Computed values

When In2CoZr6 (space group P-62m) is calculated with r²SCAN (remark: the magnetic order is undecided), the magnetic moment is 0.18 μ_B/atom. When Be4CaCN2(10-14) (space group R-3m) is calculated with r²SCAN, the surface energy γ is 0.90 J/m2.